First-principles data

compound & space group & system & method & remark & result \\
\hline
reaction Hf(N(CH3)2)3N* → Hf(N(CH3)2)3* + N* on Hf/N-terminated HfN(100) & - & - & RPBE//rev-vdW-DF2 & the program warned about an electronic state & energy barrier for the surface reaction from the adsorbed initial state 3.21 eV \\
overlayer of CH3O species on the ScSi(010) slab terminated by both Sc and Si atoms (bulk axes c < a < b) & - & 1.16 nm² cell & rev-vdW-DF2 & the surface itself rearranges; the program warned about an electronic state; may be far too high, as forms that rebuild the surface were set aside & work function at a coverage of 10.3 per nm² 3.00 eV; mean atoms-in-molecules (Bader) net charge per adsorbate at 10.3 per square nanometre -0.67 e; work function at a coverage of 12.0 per nm² 3.06 eV; mean atoms-in-molecules (Bader) net charge per adsorbate at 12.0 per square nanometre -0.68 e \\
CrB-type SrGe & Cmcm & r2SCAN structure, axes c < a < b & PBEsol & - & ballistic conductance per unit area across the (001) plane 0.286 ×10¹⁵ S/m²; ballistic conductance per unit area across the (100) plane 0.201 ×10¹⁵ S/m²; ballistic conductance per unit area across the (010) plane 0.127 ×10¹⁵ S/m²; ballistic conductance per unit area across the (110) plane 0.199 ×10¹⁵ S/m²; ballistic conductance per unit area across the (101) plane 0.262 ×10¹⁵ S/m²; ballistic conductance per unit area across the (011) plane 0.273 ×10¹⁵ S/m² \\
the gas-phase insertion SiH3N(CH3)2 + SiF2 → CH3N(CH3)SiH2SiHF2 & - & - & ωB97X-D3(BJ) & - & entropy of reaction at 298 K and 1 bar -167.1 J/(mol K); ZPE contribution to the enthalpy of reaction 8.0 kJ/mol \\
cuprite (Cu2O) & - & lanthanum replacing copper, with the pure elements as reservoirs & rev-vdW-DF2 with HSE06 band edges & not converged with the cell's size; not checked against measurements & formation energy with the Fermi level at midgap -3.10 eV; thermodynamically stable charge state at EF = E_VBM + Eg/2 2 e \\
C & Fd-3m & Fe on C's site, net spin 1 μB at charge +1 and 0 μB at charge 0 & HSE06 & such barriers missed their lab check, and real ones can be far lower & classical thermal barrier for hole capture from the 1D configuration-coordinate model, starting charge state 0 0.46 eV; Marcus-theory energy barrier to hole capture, initial charge 0 0.38 eV \\
the reaction SiClCH3* → CH3* + SiCl* on Co/Si-terminated CoSi(100) & - & - & r2SCAN+rVV10//rev-vdW-DF2 & the same calculation in rev-vdW-DF2 missed its lab check; the slab's lower magnetic state isn't used & energy barrier for the surface reaction from the adsorbed initial state 1.06 eV \\
a free-standing (001) film of 6 cation layers cut from monoclinic (P21/c) HfO2 & - & in-plane lattice relaxed, with areas as cut, bare & r2SCAN+rVV10 & not checked against measurements & cation sublattice layer spacing L1–L2 (L1 at the surface, both faces averaged) 2.597 Å; cation sublattice layer spacing L2–L3 (L1 at the surface, both faces averaged) 2.704 Å; cation sublattice layer spacing L3–L4 (L1 at the surface, both faces averaged) 2.616 Å \\